When O_i in β-N4Si3 (q = 0, point group Cs) is calculated with RPBE at r2SCAN's lattice, the bond length r(O–N) in the defect centre is 1.526 Å.

We ran optB88-vdW//r2SCAN+rVV10 on trimethylindium adsorbed on a full inhibitor layer of (dimethylamino)trimethylsilane (bound by SiMe3(NMe2) + H* → SiC3H9* + C2H7N; 2.8 per nm²), less one molecule per cell, on a-SiO2 with an OH site density of 4.1 sites/nm² (1.45 nm² supercell) (remark: not checked against measurements; one patch of a glass that a learned potential made; the slab has a lower form) and found that its molecular ΔE_ads (negative for binding) is -0.76 eV.